Task: estimate the DFT (LDA) result for the (001) surface of FePSe (space group P21/c) (10.6 Å film) (remark: doubtful: it includes the strain energy of another functional's geometry).
Answer: surface energy per unit area 0.91 J m⁻²

Q: What does PET-MAD-S 1.6 (machine-learned potential) give for the (110) surface of Pt8Pd (space group I4/mmm) (17.6 Å film)?
A: The surface energy per unit area is 1.90 J m⁻².